Relaxed structures from a DFT study of Ru(acac)3 adsorbed on Al-terminated RuAl(100) precovered with 2.5 CH3 per nm²

They can include metastable forms and reference structures, such as a clean host or a free molecule. Learned potentials proposed many of the starting structures, and made any amorphous part.

A slab (Al72C19H33O6Ru55), relaxed in rev-vdW-DF2 with the first 72 atoms held:
185
Lattice="12.6974 0 0 0 12.6974 0 0 0 30" pbc="T T F"
Al 0 0 6
Al 4.233 0 6
Al 8.465 0 6
Al 2.116 2.116 6
Al 6.349 2.116 6
Al 10.581 2.116 6
Al 0 4.233 6
Al 4.233 4.233 6
Al 8.465 4.233 6
Al 2.116 6.349 6
Al 6.349 6.349 6
Al 10.581 6.349 6
Al 0 8.465 6
Al 4.233 8.465 6
Al 8.465 8.465 6
Al 2.116 10.581 6
Al 6.349 10.581 6
Al 10.581 10.581 6
Ru 2.116 0 7.496
Ru 6.349 0 7.496
Ru 10.581 0 7.496
Ru 0 2.116 7.496
Ru 4.233 2.116 7.496
Ru 8.465 2.116 7.496
Ru 2.116 4.233 7.496
Ru 6.349 4.233 7.496
Ru 10.581 4.233 7.496
Ru 0 6.349 7.496
Ru 4.233 6.349 7.496
Ru 8.465 6.349 7.496
Ru 2.116 8.465 7.496
Ru 6.349 8.465 7.496
Ru 10.581 8.465 7.496
Ru 0 10.581 7.496
Ru 4.233 10.581 7.496
Ru 8.465 10.581 7.496
Al 0 0 8.993
Al 4.233 0 8.993
Al 8.465 0 8.993
Al 2.116 2.116 8.993
Al 6.349 2.116 8.993
Al 10.581 2.116 8.993
Al 0 4.233 8.993
Al 4.233 4.233 8.993
Al 8.465 4.233 8.993
Al 2.116 6.349 8.993
Al 6.349 6.349 8.993
Al 10.581 6.349 8.993
Al 0 8.465 8.993
Al 4.233 8.465 8.993
Al 8.465 8.465 8.993
Al 2.116 10.581 8.993
Al 6.349 10.581 8.993
Al 10.581 10.581 8.993
Ru 2.116 0 10.489
Ru 6.349 0 10.489
Ru 10.581 0 10.489
Ru 0 2.116 10.489
Ru 4.233 2.116 10.489
Ru 8.465 2.116 10.489
Ru 2.116 4.233 10.489
Ru 6.349 4.233 10.489
Ru 10.581 4.233 10.489
Ru 0 6.349 10.489
Ru 4.233 6.349 10.489
Ru 8.465 6.349 10.489
Ru 2.116 8.465 10.489
Ru 6.349 8.465 10.489
Ru 10.581 8.465 10.489
Ru 0 10.581 10.489
Ru 4.233 10.581 10.489
Ru 8.465 10.581 10.489
Al 4.232 0.005 11.949
Al 2.124 2.115 11.982
Al 6.349 2.12 11.99
Al 10.575 2.104 11.967
Al 0.007 4.231 11.952
Al 4.237 4.234 11.962
Al 8.458 4.212 11.956
Al 2.119 6.348 11.971
Al 6.338 6.343 11.973
Al 10.611 6.358 11.95
Al 4.225 8.461 11.951
Al 8.462 8.496 11.957
Al 12.687 8.472 11.97
Al 2.102 10.583 11.992
Al 6.361 10.595 11.99
Al 10.578 10.57 11.994
Al 8.469 12.692 11.972
Al 12.694 12.689 11.958
Ru 8.492 6.37 13.4
Ru 2.118 0.001 13.506
Ru 6.347 0.009 13.498
Ru 0.031 2.113 13.518
Ru 4.234 2.121 13.516
Ru 2.12 4.204 13.535
Ru 6.371 4.225 13.534
Ru 10.57 4.259 13.492
Ru 12.683 6.349 13.521
Ru 4.26 6.351 13.519
Ru 2.111 8.491 13.528
Ru 6.359 8.487 13.486
Ru 10.535 8.454 13.54
Ru 4.233 10.581 13.486
Ru 10.58 12.652 13.524
Ru 8.436 2.139 13.556
Ru 8.454 10.541 13.578
Ru 12.692 10.572 13.559
Al 10.584 2.121 14.711
Al 12.685 4.231 14.749
Al 2.122 6.35 14.747
Al 4.257 8.476 14.74
Al 4.237 12.694 14.726
Al 8.446 12.686 14.745
Al 4.256 4.234 14.758
Al 8.474 4.31 14.84
Al 12.674 8.457 14.773
Al 0.015 12.694 14.75
Al 6.424 6.36 14.89
Al 10.566 6.369 14.914
Al 8.394 8.406 14.946
Al 10.554 10.501 14.999
Al 2.141 2.09 15.074
Al 6.327 2.115 15.076
Al 2.141 10.608 15.055
Al 6.325 10.601 15.062
O 10.254 6.262 16.732
O 8.069 7.882 16.685
H 10.777 0.194 16.841
C 7.243 6.691 16.833
O 10.583 10.151 16.861
C 2.104 2.078 17.083
C 6.261 2.089 17.093
C 9.366 5.257 17.08
C 8.006 5.473 17.131
C 2.303 10.616 17.056
C 6.25 10.721 17.062
H 10.85 3.681 17.157
H 2.454 9.59 17.44
H 3.163 11.216 17.4
H 6.165 11.772 17.389
H 1.846 1.081 17.483
H 5.604 1.289 17.474
H 7.256 1.923 17.545
H 3.079 2.354 17.522
H 1.358 2.791 17.478
H 5.867 3.035 17.507
H 5.477 7.778 17.484
H 5.392 10.179 17.495
H 7.165 10.301 17.509
H 1.401 11.018 17.546
H 7.419 4.649 17.552
C 10.01 4.08 17.752
C 6.13 6.965 17.841
Ru 9.791 8.147 17.842
C 11.015 10.976 17.829
H 9.416 12.365 17.844
C 10.52 12.387 17.788
H 9.289 3.272 17.945
H 5.508 6.068 17.991
H 10.912 0.28 18.626
H 10.425 4.428 18.714
H 6.537 7.278 18.819
C 11.843 10.576 18.849
O 11.501 8.217 18.9
O 9.013 9.65 18.884
O 9.282 6.775 19.18
C 12.181 9.242 19.224
H 12.252 11.367 19.48
H 1.593 9.324 19.635
H 7.12 11.176 19.944
C 8.476 9.525 20.045
C 0.66 9.014 20.131
C 8.789 7.059 20.336
H 0.722 7.956 20.409
C 7.92 10.806 20.605
H 8.707 11.575 20.628
H 7.974 5.116 20.744
C 8.384 8.327 20.773
H 0.563 9.627 21.042
C 8.626 5.858 21.232
H 9.604 5.377 21.39
H 7.518 10.673 21.616
H 7.941 8.387 21.766
H 8.197 6.126 22.203

A slab (Al72C19H33O6Ru55), relaxed in rev-vdW-DF2 with the first 72 atoms held:
185
Lattice="12.6974 0 0 0 12.6974 0 0 0 30" pbc="T T F"
Al 0 0 6
Al 4.233 0 6
Al 8.465 0 6
Al 2.116 2.116 6
Al 6.349 2.116 6
Al 10.581 2.116 6
Al 0 4.233 6
Al 4.233 4.233 6
Al 8.465 4.233 6
Al 2.116 6.349 6
Al 6.349 6.349 6
Al 10.581 6.349 6
Al 0 8.465 6
Al 4.233 8.465 6
Al 8.465 8.465 6
Al 2.116 10.581 6
Al 6.349 10.581 6
Al 10.581 10.581 6
Ru 2.116 0 7.496
Ru 6.349 0 7.496
Ru 10.581 0 7.496
Ru 0 2.116 7.496
Ru 4.233 2.116 7.496
Ru 8.465 2.116 7.496
Ru 2.116 4.233 7.496
Ru 6.349 4.233 7.496
Ru 10.581 4.233 7.496
Ru 0 6.349 7.496
Ru 4.233 6.349 7.496
Ru 8.465 6.349 7.496
Ru 2.116 8.465 7.496
Ru 6.349 8.465 7.496
Ru 10.581 8.465 7.496
Ru 0 10.581 7.496
Ru 4.233 10.581 7.496
Ru 8.465 10.581 7.496
Al 0 0 8.993
Al 4.233 0 8.993
Al 8.465 0 8.993
Al 2.116 2.116 8.993
Al 6.349 2.116 8.993
Al 10.581 2.116 8.993
Al 0 4.233 8.993
Al 4.233 4.233 8.993
Al 8.465 4.233 8.993
Al 2.116 6.349 8.993
Al 6.349 6.349 8.993
Al 10.581 6.349 8.993
Al 0 8.465 8.993
Al 4.233 8.465 8.993
Al 8.465 8.465 8.993
Al 2.116 10.581 8.993
Al 6.349 10.581 8.993
Al 10.581 10.581 8.993
Ru 2.116 0 10.489
Ru 6.349 0 10.489
Ru 10.581 0 10.489
Ru 0 2.116 10.489
Ru 4.233 2.116 10.489
Ru 8.465 2.116 10.489
Ru 2.116 4.233 10.489
Ru 6.349 4.233 10.489
Ru 10.581 4.233 10.489
Ru 0 6.349 10.489
Ru 4.233 6.349 10.489
Ru 8.465 6.349 10.489
Ru 2.116 8.465 10.489
Ru 6.349 8.465 10.489
Ru 10.581 8.465 10.489
Ru 0 10.581 10.489
Ru 4.233 10.581 10.489
Ru 8.465 10.581 10.489
Al 4.234 0.005 11.951
Al 2.124 2.125 11.982
Al 6.349 2.118 11.992
Al 10.575 2.102 11.966
Al 0.008 4.233 11.953
Al 4.237 4.236 11.965
Al 8.456 4.212 11.954
Al 2.123 6.343 11.994
Al 6.329 6.346 11.983
Al 10.62 6.356 11.956
Al 4.225 8.458 11.956
Al 8.458 8.496 11.956
Al 12.69 8.465 11.966
Al 2.108 10.576 11.969
Al 6.363 10.597 11.986
Al 10.566 10.573 11.983
Al 8.466 12.693 11.975
Al 12.694 12.694 11.952
Ru 8.493 6.371 13.398
Ru 2.119 0.025 13.513
Ru 6.345 0.01 13.513
Ru 0.03 2.112 13.518
Ru 4.233 2.119 13.519
Ru 2.121 4.231 13.525
Ru 6.373 4.228 13.529
Ru 10.569 4.256 13.479
Ru 0.017 6.347 13.529
Ru 4.234 6.353 13.535
Ru 2.11 8.435 13.534
Ru 6.358 8.49 13.49
Ru 10.534 8.451 13.524
Ru 4.253 10.583 13.494
Ru 12.664 10.573 13.531
Ru 10.579 12.655 13.53
Ru 8.435 2.138 13.557
Ru 8.45 10.543 13.58
Al 4.237 0.002 14.747
Al 10.584 2.126 14.713
Al 4.254 4.238 14.749
Al 12.687 4.234 14.74
Al 4.256 8.468 14.749
Al 2.118 10.579 14.739
Al 0.014 12.694 14.748
Al 8.477 4.316 14.839
Al 12.669 8.45 14.764
Al 8.449 12.688 14.752
Al 6.412 6.365 14.894
Al 10.591 6.364 14.902
Al 8.402 8.402 14.944
Al 10.539 10.495 14.978
Al 2.137 2.142 15.072
Al 6.327 2.123 15.078
Al 2.124 6.322 15.08
Al 6.346 10.603 15.075
O 10.262 6.253 16.716
O 8.095 7.898 16.689
H 10.903 0.117 16.802
C 7.26 6.713 16.84
O 10.666 10.11 16.82
C 2.086 2.105 17.082
C 6.263 2.108 17.095
C 9.366 5.255 17.067
C 8.008 5.49 17.136
C 2.131 6.308 17.087
C 6.235 10.722 17.076
H 10.844 3.674 17.152
H 6.469 11.746 17.418
H 1.687 1.144 17.456
H 5.656 1.271 17.48
H 7.268 2.002 17.545
H 3.086 2.232 17.533
H 1.444 2.905 17.492
H 5.816 3.031 17.506
H 2.504 5.35 17.492
H 1.118 6.459 17.501
H 2.777 7.103 17.5
H 5.501 7.82 17.477
H 5.226 10.479 17.456
H 7.414 4.672 17.558
H 6.95 10.037 17.556
C 10.006 4.08 17.746
C 11.254 10.889 17.742
C 6.143 7 17.84
Ru 9.855 8.138 17.816
C 10.826 12.321 17.787
H 9.282 3.275 17.944
H 5.505 6.113 17.985
H 9.755 12.34 18.058
H 11.398 0.199 18.526
H 10.425 4.431 18.704
C 12.171 10.421 18.652
H 6.547 7.31 18.82
O 11.604 8.11 18.801
O 9.161 9.685 18.867
C 12.418 9.063 19.02
H 1.833 8.699 19.109
O 9.306 6.794 19.167
H 0.006 11.176 19.234
C 0.966 8.726 19.79
H 7.391 11.333 19.907
C 8.613 9.581 20.025
C 8.808 7.102 20.315
H 0.867 7.739 20.258
H 1.174 9.489 20.554
C 8.128 10.888 20.594
H 7.912 5.193 20.709
C 8.453 8.387 20.747
H 8.969 11.594 20.677
C 8.581 5.911 21.209
H 9.536 5.394 21.39
H 7.669 10.762 21.581
H 8.002 8.466 21.735
H 8.142 6.198 22.172

A slab (Al72C19H33O6Ru55), relaxed in rev-vdW-DF2 with the first 72 atoms held:
185
Lattice="12.6974 0 0 0 12.6974 0 0 0 30" pbc="T T F"
Al 0 0 6
Al 4.233 0 6
Al 8.465 0 6
Al 2.116 2.116 6
Al 6.349 2.116 6
Al 10.581 2.116 6
Al 0 4.233 6
Al 4.233 4.233 6
Al 8.465 4.233 6
Al 2.116 6.349 6
Al 6.349 6.349 6
Al 10.581 6.349 6
Al 0 8.465 6
Al 4.233 8.465 6
Al 8.465 8.465 6
Al 2.116 10.581 6
Al 6.349 10.581 6
Al 10.581 10.581 6
Ru 2.116 0 7.496
Ru 6.349 0 7.496
Ru 10.581 0 7.496
Ru 0 2.116 7.496
Ru 4.233 2.116 7.496
Ru 8.465 2.116 7.496
Ru 2.116 4.233 7.496
Ru 6.349 4.233 7.496
Ru 10.581 4.233 7.496
Ru 0 6.349 7.496
Ru 4.233 6.349 7.496
Ru 8.465 6.349 7.496
Ru 2.116 8.465 7.496
Ru 6.349 8.465 7.496
Ru 10.581 8.465 7.496
Ru 0 10.581 7.496
Ru 4.233 10.581 7.496
Ru 8.465 10.581 7.496
Al 0 0 8.993
Al 4.233 0 8.993
Al 8.465 0 8.993
Al 2.116 2.116 8.993
Al 6.349 2.116 8.993
Al 10.581 2.116 8.993
Al 0 4.233 8.993
Al 4.233 4.233 8.993
Al 8.465 4.233 8.993
Al 2.116 6.349 8.993
Al 6.349 6.349 8.993
Al 10.581 6.349 8.993
Al 0 8.465 8.993
Al 4.233 8.465 8.993
Al 8.465 8.465 8.993
Al 2.116 10.581 8.993
Al 6.349 10.581 8.993
Al 10.581 10.581 8.993
Ru 2.116 0 10.489
Ru 6.349 0 10.489
Ru 10.581 0 10.489
Ru 0 2.116 10.489
Ru 4.233 2.116 10.489
Ru 8.465 2.116 10.489
Ru 2.116 4.233 10.489
Ru 6.349 4.233 10.489
Ru 10.581 4.233 10.489
Ru 0 6.349 10.489
Ru 4.233 6.349 10.489
Ru 8.465 6.349 10.489
Ru 2.116 8.465 10.489
Ru 6.349 8.465 10.489
Ru 10.581 8.465 10.489
Ru 0 10.581 10.489
Ru 4.233 10.581 10.489
Ru 8.465 10.581 10.489
Al 4.23 0.003 11.947
Al 2.118 2.12 11.98
Al 6.35 2.118 11.964
Al 10.581 2.104 11.962
Al 0.008 4.236 11.955
Al 4.232 4.239 11.963
Al 8.46 4.215 11.953
Al 2.122 6.346 12.002
Al 6.329 6.35 11.975
Al 10.618 6.356 11.958
Al 4.223 8.458 11.955
Al 8.462 8.496 11.956
Al 12.688 8.469 11.969
Al 2.104 10.578 11.999
Al 6.361 10.59 11.981
Al 10.575 10.573 11.994
Al 8.471 12.69 11.972
Al 12.695 12.688 11.957
Ru 8.491 6.372 13.404
Ru 0.032 2.115 13.503
Ru 4.204 2.121 13.51
Ru 2.12 4.232 13.542
Ru 6.371 4.254 13.524
Ru 10.569 4.259 13.493
Ru 0.015 6.348 13.526
Ru 4.23 6.349 13.534
Ru 2.111 8.465 13.524
Ru 6.36 8.491 13.478
Ru 10.531 8.453 13.528
Ru 4.232 10.583 13.49
Ru 12.692 10.573 13.546
Ru 2.121 12.696 13.517
Ru 6.349 12.678 13.498
Ru 10.578 12.653 13.536
Ru 8.468 2.138 13.553
Ru 8.455 10.543 13.587
Al 6.324 2.112 14.749
Al 10.613 2.124 14.721
Al 12.688 4.235 14.747
Al 4.249 8.471 14.732
Al 0.019 12.692 14.741
Al 4.232 12.691 14.738
Al 4.249 4.24 14.763
Al 8.478 4.322 14.843
Al 12.676 8.454 14.758
Al 8.451 12.683 14.759
Al 6.399 6.385 14.889
Al 10.588 6.369 14.911
Al 8.397 8.404 14.946
Al 10.562 10.492 14.997
Al 2.113 2.109 15.071
Al 2.121 6.355 15.078
Al 2.131 10.578 15.057
Al 6.324 10.578 15.066
O 10.229 6.265 16.726
O 8.049 7.902 16.686
H 10.966 0.133 16.828
C 7.221 6.712 16.835
O 10.63 10.113 16.857
C 2.076 2.063 17.081
C 9.336 5.262 17.069
C 7.978 5.494 17.134
C 2.109 6.389 17.088
C 2.278 10.581 17.058
C 6.282 10.768 17.065
H 10.826 3.693 17.171
H 3.335 10.595 17.376
H 5.924 11.774 17.35
H 1.223 1.469 17.458
H 2.989 1.607 17.507
H 1.983 3.073 17.517
H 2.578 5.489 17.526
H 1.079 6.444 17.487
H 2.659 7.263 17.482
H 5.436 7.786 17.461
H 1.816 9.683 17.498
H 7.297 10.638 17.478
H 1.79 11.458 17.515
H 7.385 4.675 17.558
H 5.636 10.036 17.577
C 9.977 4.09 17.754
C 6.1 6.988 17.833
Ru 9.783 8.138 17.841
C 11.14 10.904 17.814
C 10.732 12.343 17.791
H 9.259 3.277 17.94
H 9.633 12.39 17.899
H 5.481 6.089 17.989
H 11.201 0.214 18.605
H 10.38 4.443 18.719
H 6.498 7.317 18.809
C 11.976 10.458 18.809
O 11.491 8.129 18.897
O 9.053 9.672 18.878
O 9.221 6.785 19.178
C 12.242 9.113 19.193
H 12.461 11.228 19.411
H 1.409 8.128 19.531
H 7.197 11.253 19.946
C 8.508 9.565 20.037
C 0.721 8.796 20.073
C 8.736 7.09 20.333
H 1.27 9.698 20.366
C 7.995 10.864 20.598
H 8.804 11.611 20.609
H 7.905 5.152 20.732
C 8.373 8.372 20.765
H 0.381 8.254 20.969
C 8.538 5.899 21.235
H 9.509 5.421 21.438
H 7.601 10.746 21.614
H 7.93 8.448 21.758
H 8.073 6.18 22.187

A slab (Al72C19H33O6Ru55), relaxed in rev-vdW-DF2 with the first 72 atoms held:
185
Lattice="12.6974 0 0 0 12.6974 0 0 0 30" pbc="T T F"
Al 0 0 6
Al 4.233 0 6
Al 8.465 0 6
Al 2.116 2.116 6
Al 6.349 2.116 6
Al 10.581 2.116 6
Al 0 4.233 6
Al 4.233 4.233 6
Al 8.465 4.233 6
Al 2.116 6.349 6
Al 6.349 6.349 6
Al 10.581 6.349 6
Al 0 8.465 6
Al 4.233 8.465 6
Al 8.465 8.465 6
Al 2.116 10.581 6
Al 6.349 10.581 6
Al 10.581 10.581 6
Ru 2.116 0 7.496
Ru 6.349 0 7.496
Ru 10.581 0 7.496
Ru 0 2.116 7.496
Ru 4.233 2.116 7.496
Ru 8.465 2.116 7.496
Ru 2.116 4.233 7.496
Ru 6.349 4.233 7.496
Ru 10.581 4.233 7.496
Ru 0 6.349 7.496
Ru 4.233 6.349 7.496
Ru 8.465 6.349 7.496
Ru 2.116 8.465 7.496
Ru 6.349 8.465 7.496
Ru 10.581 8.465 7.496
Ru 0 10.581 7.496
Ru 4.233 10.581 7.496
Ru 8.465 10.581 7.496
Al 0 0 8.993
Al 4.233 0 8.993
Al 8.465 0 8.993
Al 2.116 2.116 8.993
Al 6.349 2.116 8.993
Al 10.581 2.116 8.993
Al 0 4.233 8.993
Al 4.233 4.233 8.993
Al 8.465 4.233 8.993
Al 2.116 6.349 8.993
Al 6.349 6.349 8.993
Al 10.581 6.349 8.993
Al 0 8.465 8.993
Al 4.233 8.465 8.993
Al 8.465 8.465 8.993
Al 2.116 10.581 8.993
Al 6.349 10.581 8.993
Al 10.581 10.581 8.993
Ru 2.116 0 10.489
Ru 6.349 0 10.489
Ru 10.581 0 10.489
Ru 0 2.116 10.489
Ru 4.233 2.116 10.489
Ru 8.465 2.116 10.489
Ru 2.116 4.233 10.489
Ru 6.349 4.233 10.489
Ru 10.581 4.233 10.489
Ru 0 6.349 10.489
Ru 4.233 6.349 10.489
Ru 8.465 6.349 10.489
Ru 2.116 8.465 10.489
Ru 6.349 8.465 10.489
Ru 10.581 8.465 10.489
Ru 0 10.581 10.489
Ru 4.233 10.581 10.489
Ru 8.465 10.581 10.489
Al 6.343 2.1 11.948
Al 6.378 6.351 11.948
Al 4.231 0.003 11.999
Al 12.696 0.009 11.994
Al 2.118 2.119 11.965
Al 10.588 2.115 11.955
Al 0.003 4.234 11.987
Al 4.21 4.213 11.971
Al 8.484 4.24 11.96
Al 2.096 6.345 11.959
Al 10.585 6.349 11.974
Al 4.237 8.502 11.96
Al 8.459 8.47 11.982
Al 12.69 8.457 11.973
Al 2.118 10.585 11.956
Al 6.349 10.574 11.968
Al 10.576 10.581 11.957
Al 8.463 12.684 11.991
Ru 6.336 4.237 13.447
Ru 4.256 6.373 13.402
Ru 2.115 0.003 13.527
Ru 10.576 0.002 13.533
Ru 0.002 2.119 13.521
Ru 4.235 2.113 13.527
Ru 8.466 2.091 13.491
Ru 10.613 4.237 13.522
Ru 2.104 4.258 13.53
Ru 2.148 8.45 13.505
Ru 6.338 8.421 13.526
Ru 10.541 8.457 13.532
Ru 4.234 10.594 13.527
Ru 8.457 10.586 13.535
Ru 12.695 10.61 13.512
Ru 6.343 12.692 13.528
Ru 0.025 6.319 13.569
Ru 8.437 6.366 13.558
Al 2.123 2.133 14.748
Al 6.348 2.134 14.734
Al 8.458 4.217 14.731
Al 0.004 8.47 14.726
Al 2.119 10.575 14.745
Al 10.577 10.588 14.739
Al 10.58 2.116 14.751
Al 10.575 6.346 14.781
Al 2.211 6.358 14.847
Al 6.342 10.563 14.76
Al 4.227 4.277 14.888
Al 6.299 6.281 14.92
Al 4.274 8.469 14.924
Al 8.384 8.479 14.964
Al 0.003 0.02 15.07
Al 4.231 0.006 15.077
Al 8.443 0.002 15.063
Al 0.024 4.208 15.089
O 5.836 5.844 16.633
C 4.618 5.066 16.819
O 4.3 8.107 16.753
O 8.152 8.392 16.831
H 10.866 9.683 16.964
C 8.328 0.197 17.069
C 12.655 4.174 17.106
C 3.277 7.247 17.122
C 0.018 12.689 17.082
C 4.218 12.665 17.086
C 3.439 5.879 17.15
H 1.727 8.756 17.185
H 9.355 10.643 17.199
H 7.817 1.148 17.308
H 3.317 0.447 17.509
H 5.095 0.481 17.516
H 0.303 0.97 17.506
H 5.683 3.285 17.458
H 11.784 3.599 17.469
H 12.563 5.192 17.527
H 4.235 11.624 17.457
H 0.736 11.948 17.479
H 11.725 12.44 17.502
H 9.312 0.241 17.569
H 0.851 3.709 17.561
H 2.604 5.32 17.588
C 9.967 9.826 17.602
H 7.741 12.096 17.557
C 9.164 8.561 17.695
C 4.884 3.951 17.827
Ru 6.216 7.529 17.82
C 2.129 7.933 17.802
H 3.983 3.335 17.984
H 1.313 7.232 18.036
C 9.515 7.634 18.645
H 10.342 10.127 18.59
H 2.494 8.388 18.739
O 6.494 9.294 18.746
H 5.206 4.367 18.796
O 7.482 6.441 18.881
C 8.737 6.526 19.073
H 10.011 4.802 19.21
O 4.92 6.846 19.163
H 10.447 7.814 19.186
H 5.627 11.752 19.62
C 5.884 9.637 19.822
C 9.373 5.419 19.865
C 4.621 7.501 20.234
H 7.227 11.267 20.203
H 8.601 4.783 20.313
C 6.153 11.045 20.282
H 2.864 6.336 20.642
C 5.013 8.807 20.555
H 10.025 5.826 20.653
C 3.743 6.721 21.18
H 5.816 11.213 21.312
H 4.617 9.217 21.484
H 4.295 5.848 21.561
H 3.411 7.33 22.029
